We ran PBEsol ΔSCF on r2SCAN+rVV10 geometries on a Cl atom (bonded to Si of the surface) of reacted BCl3 (split into BCl2F (with F from the slab, with no bond to the surface) and Cl (on Si)) on F-terminated Si(111) (one F per top-layer Si atom) (surface concentration Γ = 0.87 nm⁻²) (remark: not checked against measurements; an idealized termination; other products may be lower) and found that its chemical shift ΔE$_b$ of the chlorine 2p3/2 binding energy relative to chlorine bonded to boron in BCl$_3$ vapour is -1.62 eV.
When a Cl atom (in Cl4Ta; bonded to Ta, and to Ru of the surface; one of 3 alike) of the adsorbed product of the step TaCl5 → TaCl4* + Cl* on pristine Ru(0001) (surface concentration Γ = 0.99 nm⁻²) is calculated with RPBE ΔSCF on r2SCAN+rVV10 geometries (remark: not checked against measurements; the product may have lower forms), the ΔE$_B$(Cl 2p3/2) + Φ(adsorbate-free surface), relative to the average over 5 Cl bonded to Ta in gaseous TaCl$_5$ is -2.14 eV.
When a Cl atom (bonded to Al, and to Hf of the surface) of intact adsorbed AlMe2Cl on fluorinated ($\bar{1}$11) facet of m-HfO$_2$ (θ_F = 18.3 nm⁻²) (surface concentration Γ = 0.76 nm⁻²) is calculated with r2SCAN ΔSCF on r2SCAN+rVV10 geometries (remark: not checked against measurements; the surface is metastable, as it has a lower form; a bond of the surface opens), the core-level Cl 2p3/2 binding-energy shift relative to Cl bonded to Al in gaseous AlMe2Cl is -0.08 eV, the initial-state part of the Cl 2p3/2 shift (relative to Cl bonded to Al in gaseous AlMe2Cl) is 1.36 eV and the final-state (screening) part of the Cl 2p3/2 shift (relative to Cl bonded to Al in gaseous AlMe2Cl) is -1.44 eV.
We ran PBEsol ΔSCF on r2SCAN+rVV10 geometries on a Cl atom (in Cl3HMoO2; bonded to Mo) of the adsorbed product of the step O-MoCl4* + H2O2 → O-MoCl3(OOH)* + HCl (earlier: MoCl5 binds at O-H and loses Cl as HCl) on low-cristobalite SiO$_2$ (101) facet terminated by single silanols at 4.9/nm² (surface concentration Γ = 0.61 nm⁻²) (remark: not checked against measurements; the product may have lower forms) and found that its chemical shift ΔE$_b$ of the chlorine 2p3/2 binding energy relative to chlorine bonded to hydrogen in HCl vapour is -2.51 eV.
When a Cl atom (bonded to Hf, and to Ti of the surface; one of 3 alike) of intact adsorbed HfCl4 on bare (101) surface of anatase TiO$_2$ (surface concentration Γ = 0.86 nm⁻²) is calculated with r2SCAN ΔSCF on r2SCAN+rVV10 geometries (remark: not checked against measurements), the chemical shift ΔE$_b$ of the chlorine 2p3/2 binding energy relative to chlorine bonded to hafnium in HfCl$_4$ vapour is -2.29 eV, the initial-state contribution to the Cl 2p3/2 core-level shift relative to Cl bonded to Hf in gas-phase HfCl$_4$ is -0.73 eV and the final-state term of ΔBE(Cl 2p3/2) vs. gas-phase HfCl$_4$ (reference Cl bonded to Hf) is -1.56 eV.
We ran HSE06 ΔSCF on r2SCAN+rVV10 geometries on a Cl atom (bonded to Ta, and to Zn of the surface) of intact adsorbed TaCl5 on a-InGaZnO$_4$ functionalized with OH at 6.9 groups/nm² (surface concentration Γ = 0.86 nm⁻²) (remark: not checked against measurements; one small patch, and a learned potential made the glass; the surface is metastable, as it has a lower form; at best metastable, as a reacted form is lower; a bond of the surface opens) and found that its Cl 2p3/2 core-electron binding-energy shift relative to molecular TaCl$_5$ in the gas phase, Cl bound to Ta, mean over 5 atoms is -2.25 eV.
When a Cl atom (bonded to B, and to Zr of the surface; one of 2 alike) of intact adsorbed BCl3 on bare monoclinic ZrO2(-111) (coverage 0.75 per nm²) is calculated with r2SCAN ΔSCF on r2SCAN+rVV10 geometries (remark: not checked against measurements), the chemical shift ΔE$_b$ of the chlorine 2p3/2 binding energy relative to chlorine bonded to boron in BCl$_3$ vapour is -2.89 eV, the initial-state contribution to the Cl 2p3/2 core-level shift relative to Cl bonded to B in gas-phase BCl$_3$ is -1.11 eV and the final-state term of ΔBE(Cl 2p3/2) vs. gas-phase BCl$_3$ (reference Cl bonded to B) is -1.78 eV.
When a Cl atom (in Cl2HSi; bonded to Si, and to Ga of the surface) of reacted SiHCl3 (split into Cl2HSi (on Ga and N) and Cl (on Ga)) on bare GaN(10-10) (coverage 1.01 per nm²) is calculated with r2SCAN ΔSCF on r2SCAN+rVV10 geometries (remark: not checked against measurements; other products may be lower), the chemical shift ΔE$_b$ of the chlorine 2p3/2 binding energy relative to chlorine bonded to silicon in SiHCl$_3$ vapour is -1.30 eV, the initial-state contribution to the Cl 2p3/2 core-level shift relative to Cl bonded to Si in gas-phase SiHCl$_3$ is 0.53 eV and the final-state term of ΔBE(Cl 2p3/2) vs. gas-phase SiHCl$_3$ (reference Cl bonded to Si) is -1.83 eV.
We ran PBEsol ΔSCF on r2SCAN+rVV10 geometries on a Cl atom (bonded to Ta) of intact adsorbed TaCl5 on pristine Ir(111) (surface concentration Γ = 0.98 nm⁻²) (remark: not checked against measurements; a charge-transfer final state, so the main line may lie higher) and found that its ΔE$_B$(Cl 2p3/2) + Φ(adsorbate-free surface), relative to the average over 5 Cl bonded to Ta in gaseous TaCl$_5$ is -2.32 eV.
We ran RPBE ΔSCF on r2SCAN+rVV10 geometries on a Cl atom (in Cl3MoO; bonded to Mo) of the adsorbed product of the step MoOCl4 → MoOCl3* + Cl* on pristine Pt(111) (surface concentration Γ = 0.94 nm⁻²) (remark: not checked against measurements; the program warned about the relaxation's electronic state; the product may have lower forms; a charge-transfer final state, so the main line may lie higher) and found that its Cl 2p3/2 binding energy shift relative to Cl bonded to Mo in gas-phase MoOCl$_4$ (work function of the adsorbate-free surface added) is -2.45 eV.
When a Cl atom (bonded to Al, and to Al of the surface; Cl-Al 2.61 Å, Cl-surface Al 2.18 Å) of intact adsorbed AlCl3 on clean amorphous Al$_2$O$_3$ surface (surface concentration Γ = 0.90 nm⁻²) is calculated with r2SCAN ΔSCF on r2SCAN+rVV10 geometries (remark: not checked against measurements; one small patch, and a learned potential made the glass; partly dissociated, with a bond stretched by over 18%; a bond of the surface opens), the chemical shift ΔE$_b$ of the chlorine 2p3/2 binding energy relative to chlorine bonded to aluminum in AlCl$_3$ vapour is -0.93 eV, the initial-state contribution to the Cl 2p3/2 core-level shift relative to Cl bonded to Al in gas-phase AlCl$_3$ is 0.11 eV and the final-state term of ΔBE(Cl 2p3/2) vs. gas-phase AlCl$_3$ (reference Cl bonded to Al) is -1.04 eV.
We ran r2SCAN ΔSCF on r2SCAN+rVV10 geometries on a Cl atom (bonded to 2 Zn of the surface; Cl-surface Zn 2.25 to 2.47 Å) of the adsorbed product of the step TiCl3* → TiCl2* + Cl* (earlier: TiCl4 dissociates at its bond to Cl) on unfunctionalized (10$\bar{1}$0) face of ZnO in the wurtzite structure (surface concentration Γ = 0.75 nm⁻²) (remark: not checked against measurements; the product may have lower forms) and found that its chemical shift ΔE$_b$ of the chlorine 2p3/2 binding energy relative to chlorine bonded to titanium in TiCl$_4$ vapour is -1.48 eV, its initial-state contribution to the Cl 2p3/2 core-level shift relative to Cl bonded to Ti in gas-phase TiCl$_4$ is -0.33 eV and its final-state term of ΔBE(Cl 2p3/2) vs. gas-phase TiCl$_4$ (reference Cl bonded to Ti) is -1.15 eV.